First-principles data

Q: What does r2SCAN+D4 give for ScSb4Te2 (R-3m)?
A: The B_0 is 37 GPa.

Q: What does r2SCAN meta-GGA give for AlZr3Si2Se2S (Pmmn)?
A: The magnetic moment is 0.00 μB per atom.

Q: What does r2SCAN+rVV10, without spin-orbit coupling, over all directions give for B₂O₆Zn₃ (P1̄)?
A: The average electron effective mass is 0.45 m₀.

Q: What does r2SCAN meta-GGA give for the (2 0 3̄) facet of Ir₈K₁₅O₃₀Sc₇ (Cm) (remark: may be polar)?
A: The surface energy γ is 0.83 J m-2.